First-principles data

In5AlN3P3 (space group P3m1), neutral F interstitial, 36-atom cell, from the pure elements / DFT-HSE06 (remark: doubtful: it includes the strain energy of another functional's geometry) / E_form -1.5 eV
Ti6Al2O (space group Fm-3m), neutral Al vacancy, 36-atom cell, from the pure elements / SCAN+rVV10 (remark: doubtful: it includes the strain energy of another functional's geometry) / E_form 4.2 eV
Ca₂CdAs₂ (space group Cmc2₁), neutral Ca vacancy (5-fold site), 30-atom cell, from the pure elements / rev-vdW-DF2 (remark: doubtful: it includes the strain energy of another functional's geometry) / E_form 4.1 eV
AgZn₄ (space group I4/mmm), neutral Ag vacancy, 25-atom cell, Ag-rich / SOGGA (remark: doubtful: it includes the strain energy of another functional's geometry) / E_form 0.8 eV
Al₃B₂N₅ (space group R3m), neutral N vacancy (site 5 of 5), 40-atom cell, from the pure elements / rMS-RPBEl (remark: doubtful: it includes the strain energy of another functional's geometry) / E_form 4.7 eV
TiSi₃C₄ (space group Amm2), neutral Si vacancy (site 1 of 2), 64-atom cell, from the pure elements / DFT (LDA) (remark: doubtful: it includes the strain energy of another functional's geometry) / E_form 4.7 eV
In3AlAs3Sb (space group Pmm2), neutral Al-on-Sb antisite, 32-atom cell, from the pure elements / MACE-MPA-0 (machine-learned potential) / E_form 1.3 eV
LaYAsSb (space group R3m), neutral Sb-on-As antisite defect, 28-atom cell, from the pure elements / PET-OMat-S (machine-learned potential) / E_form 0.7 eV
Mg₃Y₃Au₂Al (space group P-62m), neutral Al-on-Au antisite defect, 27-atom cell, from the pure elements / DFT-PBEsol / E_form 1.2 eV
Y₃Si₂ (space group P4/mbm), neutral Si vacancy, 30-atom cell, Y-rich / MACE-MPA-0 (machine-learned potential) / E_form 0.7 eV
YSc₃Al₄N₈ (space group Cm), neutral Sc vacancy (site 2 of 3), 64-atom cell, from the pure elements / r2SCAN+D3(BJ)-ATM / E_form 9.1 eV
YAg7Al5 (space group C2), neutral Ag-on-Al antisite (site 2 of 3), 26-atom cell, from the pure elements / PET-MAD-S 1.6 (machine-learned potential) / E_form 0.3 eV